DFT results

Within DFT (PBEsol), rhombohedral Al4C3 in R-3m (+3% biaxial strain in the (11-20) plane) is found to have an E_strained − E_unstrained of 21.91 meV atom⁻¹ and a mean in-plane stress σ∥ (positive = tensile) of 9.806 GPa.

Within rev-vdW-DF2, α-SnO in P4/nmm (+2.4% biaxial strain in the (001) plane, other dimensions held) is found to have an E_strained − E_unstrained of 9.902 meV atom⁻¹ and a mean in-plane stress σ∥ (positive = tensile) of 3.782 GPa.

Within SevenNet-l3i5 (machine-learned potential), In2GaAlO6 in R3 (+1% uniaxial strain along [0001]) is found to have an E_strained − E_unstrained of 0.673 meV atom⁻¹ and a stress along the uniaxial loading direction (positive for tension) of 1.958 GPa.

Within MACE-MPA-0 (machine-learned potential), Ba3Ag2 in R-3 (ε_[11-20] = -2%, uniaxial) is found to have an E_strained − E_unstrained of 0.891 meV atom⁻¹ and a stress along the uniaxial loading direction (positive for tension) of -0.351 GPa.

Within DFT (PBEsol), In6AlAs7 in Cm (ε_[100] = +1.6%, uniaxial) is found to have an E_strained − E_unstrained of 1.199 meV atom⁻¹ and a stress along the uniaxial loading direction (positive for tension) of 0.888 GPa.

TiGeSi in C2/c (under uniaxial strain of +1.5% in the [100] direction, other dimensions fixed) was studied in PET-OMAD-S (machine-learned potential), where its E_strained − E_unstrained equals 2.635 meV atom⁻¹ and its stress along the uniaxial loading direction (positive for tension) equals 3.760 GPa.

Fe2Co3Pt in Cmmm (-1% isotropic strain within the (001) plane) was studied in EAM (force field), where its E_strained − E_unstrained equals 1.203 meV atom⁻¹ and its mean in-plane stress σ∥ (positive = tensile) equals -1.653 GPa.

Within MACE-MPA-0 (machine-learned potential), RuIr5 in C2/m (under uniaxial strain of -3.6% in the [001] direction, other dimensions fixed) is found to have an E_strained − E_unstrained of 50.22 meV atom⁻¹ and a stress along the uniaxial loading direction (positive for tension) of -33.06 GPa.

ordered Zr0.5Ti0.5H2 in C2/m (-3% isotropic strain within the (001) plane) was studied in MACE-MPA-0 (machine-learned potential) (remark: doubtful), where its E_strained − E_unstrained equals 10.58 meV atom⁻¹ and its mean in-plane stress σ∥ (positive = tensile) equals -6.735 GPa.

lead titanium oxide in Amm2 (+1.5% isotropic strain within the (001) plane) was studied in DFT (PBE), where its E_strained − E_unstrained equals 4.773 meV atom⁻¹ and its mean in-plane stress σ∥ (positive = tensile) equals 4.090 GPa.

Within PET-MAD-S 1.6 (machine-learned potential), L11 PtCu in R-3m (+1% isotropic strain within the (0001) plane) is found to have an E_strained − E_unstrained of 2.869 meV atom⁻¹ and a mean in-plane stress σ∥ (positive = tensile) of 3.316 GPa.

Within PBE+D3(BJ), cubic indium(III) nitride (-3% isotropic strain within the (001) plane) is found to have an E_strained − E_unstrained of 12.37 meV atom⁻¹ and a mean in-plane stress σ∥ (positive = tensile) of -4.306 GPa.

KInSe2 in I-42d (-1% biaxial strain in the (001) plane) was studied in PET-OMat-S (machine-learned potential), where its E_strained − E_unstrained equals 0.713 meV atom⁻¹ and its mean in-plane stress σ∥ (positive = tensile) equals -0.313 GPa.

Within DFT (PBEsol), HgB2TiO6 in R-3 (+1.5% biaxial strain in the (0001) plane, other dimensions held) is found to have an E_strained − E_unstrained of 5.461 meV atom⁻¹ and a mean in-plane stress σ∥ (positive = tensile) of 5.978 GPa.

ZnAl2O4 spinel in Fd-3m (-2.4% biaxial strain in the (001) plane) was studied in DFT (PBEsol), where its E_strained − E_unstrained equals 10.17 meV atom⁻¹ and its mean in-plane stress σ∥ (positive = tensile) equals -7.099 GPa.

Within MACE-MPA-0 (machine-learned potential), CsRbCl8 in Pc (+1.5% biaxial strain in the (100) plane, other dimensions held) is found to have an E_strained − E_unstrained of 0.735 meV atom⁻¹ and a mean in-plane stress σ∥ (positive = tensile) of 0.212 GPa.